MoPSb (space group Cmc21), -0.8% biaxial strain in the (100) plane | MACE-MPA-0 (machine-learned potential) | atomic volume 17.5 A^3/atom
Mo5Ge3 (space group I4/mcm, tetragonal), uniaxial strain ε = -2.25% along [110] | r2SCAN | electronic density of states near the Fermi level (within about 0.4 eV) 0.642 states/eV per atom | energy difference ΔE with respect to the unstrained lattice 7.935 meV atom⁻¹ | applied uniaxial stress (σ > 0 for tension) -7.584 GPa
AGS (AgGaS2) (space group R-3m, rhombohedral), applied [11-20]–[1-100] shear of +2.25% | PBEsol+D3 (remark: doubtful) | harmonic mean of the directional hole effective masses 0.575 m_0
YZnPb (space group P63/mmc, hexagonal), (11-20) plane strained biaxially by -0.75% | HSE06 | computed band gap 0.00 eV
Rb3NbSe3Te (space group Cmc21), Cm order with 40% unlike pairs | r2SCAN | electron effective mass m* 1.10 m_0
Cs2YBiS4 (space group P2/m, monoclinic) | PET-OMAD-S (machine-learned potential) | atomic volume 28.7 A^3/atom
VRu8 (space group I4/mmm, tetragonal) | LDA (VWN) | computed band gap 0.00 eV
MgCdHg4Se2Te4 (space group C2, monoclinic) | HSE06 | computed min. direct gap 2.089 eV | harmonic mean of the directional hole effective masses 1.195 m_0
Na2ThSb2 (space group P-3m1, trigonal), applied [1-100]–[11-20] shear of +2.25% | HISS | harmonic mean of the directional hole effective masses 0.317 m_0
MgAl2GeN4 (space group I-42m) | PBEsol | electron effective mass m* 0.34 m_0
YWN3 (space group Pmc21, orthorhombic) | HSE06 | computed band gap 2.45 eV
Bi4Ge3O12 (space group I4/mmm), +1.5% uniaxial strain along [110] | HSE06+D3(BJ) | computed band gap 2.43 eV [measured: unstrained Bi4Ge3O12 (eulytite, I-43d): band gap = 4.1 eV (298 K, approximate value)]
AgCS3 (space group R-3c, rhombohedral) | MACE-MPA-0 (machine-learned potential) (remark: doubtful: it relaxed to a cell whose proportions differ from the given one's by over 8%; without LO-TO splitting) | highest-frequency Γ mode without LO–TO splitting 751 1/cm
Li9NSe3 (space group Pm-3m) | MACE-MPA-0+D3(BJ) (machine-learned potential) | formation enthalpy -1.09 eV atom⁻¹
Ag3Pd2Sn (space group C2, monoclinic) | r2SCAN | a-axis lattice constant 8.727 Å | b lattice parameter 5.116 Å | c-axis length 5.576 Å | crystallographic density Dx 10.62 g/cm³ | average nearest-neighbor distance 2.801 Å | conventional unit cell angle β 124.6 °
Rh5AgP (space group P4/mmm) | r2SCAN | electronic density of states near the Fermi level (within about 0.2 eV) 0.928 states/eV per atom